Computed values

With r2SCAN, we obtain for a Rh$_{3}$MnTi$_{4}$(110) slab (space group P4/mmm, no. 123) (6.3 Å thick film) an electronic DOS in a window of about ±0.2 eV centered on the Fermi energy of 0.876 states/eV per atom. Calculations on a CdPb$_{2}$Se$_{2}$Te(010) slab (space group Immm, no. 71) (12.1 Å thick film) with MS-B86bl yield an electron affinity (EA) of 3.87 eV.